Al$_{3}$ScTe$_{6}$ [P$\bar{3}$1c], $\mathrm{Br_{Te}}$ by the study of a defect in HSE06 (with r2SCAN+rVV10's lattice and size correction) -> Br donor level below the conduction band minimum (HSE06) 0.41 eV, defect acceptor ionization energy E$_{A}$ − E$_{V}$ calculated with HSE06 1.93 eV, distance of the deepest charge transition level from the closer band edge, calculated with HSE06 0.41 eV
Al$_{5}$Mg$_{3}$BiTe$_{9}$ [P1], $\mathrm{Br_{Te}}$ by the study of a defect in HSE06 (with r2SCAN+rVV10's lattice and size correction) -> Br donor level below the conduction band minimum (HSE06) 0.26 eV, defect acceptor ionization energy E$_{A}$ − E$_{V}$ calculated with HSE06 1.87 eV, distance of the deepest charge transition level from the closer band edge, calculated with HSE06 0.26 eV